- V6WN7 (R-3, no. 148): vdW-DF-cx density of states N(E) averaged over approximately EF ± 0.4 eV 0.686 states/eV per atom
- Ti5Ge3 (P6_3/mcm, no. 193), neutral O at an interstitial site (O(i)), 32-atom cell: MS2 density of states N(E) averaged over approximately EF ± 0.4 eV 0.635 states/eV per atom
- CuAl2 (P-3m1, no. 164), neutral Al vacancy (VAl), under +2% of biaxial strain in the (0001) plane ({111} on the underlying cubic axes), 27-atom cell: PBEsol (remark: doubtful) density of states N(E) averaged over approximately EF ± 0.4 eV 0.359 states/eV per atom
- MoTaS4 (P-6m2, no. 187), Cl substitutional on S (ClS) (next to 3 Mo), 25% Cl: PBEsol density of states N(E) averaged over approximately EF ± 0.4 eV 0.696 states/eV per atom
- CSi5 (P-6m2, no. 187), neutral Si antisite on the C site (SiC), 36-atom cell: r2SCAN density of states N(E) averaged over approximately EF ± 0.4 eV 0.094 states/eV per atom
- In3Te4 (R-3m, no. 166), Se substitutional on Te (SeTe) (3-fold site), 1 in 16: rVV10 density of states N(E) averaged over approximately EF ± 0.4 eV 0.321 states/eV per atom
- TaNbC (P3m1), neutral Nb vacancy, 27-atom cell: PBE density of states N(E) averaged over approximately EF ± 0.4 eV 0.458 states/eV per atom
- VNb3S4Se4, ultrathin sheet: RPBE density of states N(E) averaged over approximately EF ± 0.4 eV 0.531 states/eV per atom, spin polarization P close to the Fermi level 15.42 %, highest spin magnetic moment among all atomic sites 1.406 μB
- Si7C (P-1), B substituting for C, 1 in 4: WC density of states N(E) averaged over approximately EF ± 0.4 eV 0.112 states/eV per atom
- NiFe2B3 (Cmcm, no. 63): PBE density of states N(E) averaged over approximately EF ± 0.4 eV 0.577 states/eV per atom, spin polarization P close to the Fermi level -29.28 %, highest spin magnetic moment among all atomic sites 1.262 μB
- Si5C2Ge3 (Cm, no. 8): optB88-vdW density of states N(E) averaged over approximately EF ± 0.4 eV 0.084 states/eV per atom
- CaF2-type CoSi2, Ge substitutional on Si (GeSi), 6.25% Ge: PBE density of states N(E) averaged over approximately EF ± 0.4 eV 0.367 states/eV per atom
- C15 V2Ta (Fd-3m, no. 227): PBE density of states N(E) averaged over approximately EF ± 0.4 eV 1.060 states/eV per atom
- WNbSSe3 (P3m1, no. 156), neutral Se vacancy (VSe) (site 1 of 3), 24-atom cell: PBE+D3(BJ) (remark: doubtful) density of states N(E) averaged over approximately EF ± 0.4 eV 0.458 states/eV per atom
- MoReS2Se2 (C2/m, no. 12), Sb substitutional on Se (SbSe) (next to 1 Mo and 2 Re), 25% Sb: PBE+D3(BJ) density of states N(E) averaged over approximately EF ± 0.4 eV 0.264 states/eV per atom
- TiHfB4 (P6/mmm, no. 191): LAK density of states N(E) averaged over approximately EF ± 0.4 eV 0.123 states/eV per atom
- Ta2NbVTeSe7, sheet: PBE density of states N(E) averaged over approximately EF ± 0.4 eV 0.515 states/eV per atom, spin polarization P close to the Fermi level 9.76 %, highest spin magnetic moment among all atomic sites 1.306 μB
- ZrCo2Si2 (I4/mmm, no. 139), neutral Co vacancy (VCo), 25-atom cell: r2SCAN density of states N(E) averaged over approximately EF ± 0.4 eV 0.501 states/eV per atom
- Nb2CaSr5O8 (I4/mmm, no. 139): PBE density of states N(E) averaged over approximately EF ± 0.4 eV 0.462 states/eV per atom
- IrCoCuAl3 (P4mm): PBEsol density of states N(E) averaged over approximately EF ± 0.4 eV 0.295 states/eV per atom, spin polarization P close to the Fermi level 1.61 %, highest spin magnetic moment among all atomic sites 0.379 μB
- TiZrN2 (C2/m, no. 12): PBE density of states N(E) averaged over approximately EF ± 0.4 eV 0.402 states/eV per atom
- Al4CuNiW2 (P4/mmm, no. 123), neutral Ni vacancy (VNi), 32-atom cell: PBEsol density of states N(E) averaged over approximately EF ± 0.4 eV 0.749 states/eV per atom
- AlZr2N MAX phase, Hf substitutional on Zr (HfZr), 25% Hf: MS2 density of states N(E) averaged over approximately EF ± 0.4 eV 0.350 states/eV per atom
- Ir3RuO8 (Cmmm, no. 65): PBEsol density of states N(E) averaged over approximately EF ± 0.4 eV 0.469 states/eV per atom, GH 103.4 GPa, VRH Young's modulus 277.9 GPa, Poisson's ratio from the Hill-averaged bulk and shear moduli 0.344, aggregate compressional wave velocity VP 6.411 km/s, shear sound speed (polycrystalline) 3.124 km/s
- BiAu2In (P-6m2, no. 187), Cd substitutional on In (CdIn), 1 in 8: PBEsol (remark: doubtful) density of states N(E) averaged over approximately EF ± 0.4 eV 0.323 states/eV per atom
- Ni3CoSi8 (Cmmm, no. 65): optB88-vdW density of states N(E) averaged over approximately EF ± 0.4 eV 0.239 states/eV per atom
- SnTiTe4 (P3m1, no. 156): rev-vdW-DF2 density of states N(E) averaged over approximately EF ± 0.4 eV 0.596 states/eV per atom
- AuSb2 (Pa-3, no. 205), Zn substitutional on Au (ZnAu), 12.5% Zn: r2SCAN density of states N(E) averaged over approximately EF ± 0.4 eV 0.375 states/eV per atom
- NiW2Fe2 (Cmmm, no. 65): PBE density of states N(E) averaged over approximately EF ± 0.4 eV 1.004 states/eV per atom
- NbPBr (P-6m2, no. 187), under -0.75% of biaxial strain in the (0001) plane: r²SCAN+rVV10 density of states N(E) averaged over approximately EF ± 0.4 eV 0.505 states/eV per atom
- IrLaP (I4_1md, no. 109): MS2 density of states N(E) averaged over approximately EF ± 0.4 eV 0.590 states/eV per atom
- Hg2La (P6/mmm, no. 191), under -3% of biaxial strain in the (0001) plane: r2SCAN density of states N(E) averaged over approximately EF ± 0.4 eV 0.736 states/eV per atom